Computed values

Crystal & Case & Theory & Remark & Desorption energy of the gas-phase product [eV] \\
\hline
Ge(110), with one H on each top Ge atom & etch step (*Ge)(*GeH)2GeH + Br(g) → (*Ge)(*GeH)2Ge• + HBr(g) (Br• taking H), 1.36 nm² cell & r²SCAN+rVV10 & not checked against measurements; other bonds change too & 0.29 \\